Computed values

[DFT (r2SCAN)] Au (Fm-3m), in shear on (001) along [100], other stresses relaxed (remark: not checked against measurements; so low a stress is rough, and there may be a later peak): engineering shear strain at peak shear stress = 5.9 %
[HSE06 ΔSCF on r²SCAN+rVV10 geometries] Si(100)-p(2×2) (clean, buckled dimers), O atom (bonded to C; 4.1 Å above the adsorbate-free surface's top heavy atom) of intact adsorbed W(CO)6, coverage 0.85 per nm² (remark: its lab check passed, but had no case like this; at best metastable, as a reacted form is lower; less sure, as electrons probably drifted into a level that the hole pulls down): EB(O 1s) (adsorbate-free surface E_vac = 0, calibrated to one experimental line) = 538.93 eV
[r²SCAN with semicore states] In-Ga-Zn oxide (amorphous, 2:1:1 metal atomic ratio), O atom (bonded to 1 In and 2 Ga at 1.80 to 2.02 Å), defect-free, quenched sample 4 (remark: such values missed their lab check; a learned potential made the glass): ¹⁷O quadrupolar coupling constant C_Q = 4.64 MHz
[binary-encounter-Bethe (BEB) theory on Hartree-Fock orbitals with an ωB97M-V threshold] gaseous Zr(SiH3)4, name: tetrakis(silyl)zirconium (remark: not checked against measurements; Hartree-Fock's electronic state may differ from DFT's): Maxwell-averaged electron ionisation rate coefficient ⟨σv⟩ at Te = 2 eV = 1.2e-15 m³/s, Maxwell-averaged electron ionisation rate coefficient ⟨σv⟩ at Te = 3 eV = 8e-15 m³/s, Maxwell-averaged electron ionisation rate coefficient ⟨σv⟩ at Te = 5 eV = 4.5e-14 m³/s, Maxwell-averaged electron ionisation rate coefficient ⟨σv⟩ at Te = 10 eV = 2e-13 m³/s
[DFT (r2SCAN)] amorphous In-Ga-Zn oxide (In:Ga:Zn = 1:2:1), Ga atom (bonded to 6 O; to 5 O without the defect; 3.80 Å from the defect) at an O vacancy holding one H (charge +1; as H on metal; the missing O was bonded to 1 In, 1 Ga and 1 Zn; nearest metals Ga at 1.8 Å, In at 2.1 Å, Zn at 2.5 Å, Ga at 2.8 Å and Zn at 3.4 Å) (remark: not checked against measurements; a learned potential made the glass; without the cell's charged background, about 0.2 eV higher per unit of positive charge; with the core hole its sign may differ): initial-state gallium 1s core-electron binding energy minus its mean value in the film without defects = -0.25 eV, initial-state gallium 1s core-electron binding energy minus that of the same atom without the defect = 0.04 eV
[DFT (r2SCAN)] amorphous ternary oxide containing indium and gallium in a mole ratio of 1 to 5, O atom (bonded to 1 In and 2 Ga; 2.97 Å from the defect) at an O vacancy (charge +2; the missing O was bonded to 3 Ga; nearest metals Ga at 2.0 Å, Ga at 2.1 Å, Ga at 2.5 Å, In at 3.0 Å and Ga at 3.3 Å) (remark: not checked against measurements; a learned potential made the glass; without the cell's charged background, about 0.2 eV higher per unit of positive charge; with the core hole its sign may differ): initial-state oxygen 1s core-electron binding energy minus its mean value in the film without defects = -0.24 eV, initial-state oxygen 1s core-electron binding energy minus that of the same atom without the defect = 0.34 eV
[RPBE//rev-vdW-DF2] the reaction SiHOC(CH3)(CHC(CH3)(O))* → SiOC(CH3)(CHC(CH3)(O))* + H* on Mo(321): activation barrier relative to the adsorbed reactant = 0.03 eV
[rev-vdW-DF2//r²SCAN+rVV10] AlCl3 adsorbed on hydroxylated α-Al2O3(1-102), with 4.1 terminal OH and 4.1 bridging OH per nm², coverage 0.82 per nm², intact (remark: not checked against measurements; partly dissociated, with a bond stretched by over 18%; counts from the monomer, though the vapour can be largely dimers; a bond of the surface opens): adsorbate binding energy Eb (more negative = stronger binding) = -2.99 eV